[RPBE//rev-vdW-DF2] reaction CHC* → CH* + C* on Ru(0001) precovered with 3.9 CN per nm², 1.02 nm² of surface per periodic cell: barrier height from the adsorbed reactant to the transition state = 1.06 eV, reverse activation barrier from the separately adsorbed products = 1.06 eV, transition-state energy relative to that on the clean surface, both referenced to the gas phase = 0.64 eV
[optB88-vdW//rev-vdW-DF2] the reaction CH3C(O)CC(CH3)O* → CH3CCC(CH3)O* + O* on Mo(110) (remark: the same calculation in rev-vdW-DF2 missed its lab check): barrier height from the adsorbed reactant to the transition state = 0.32 eV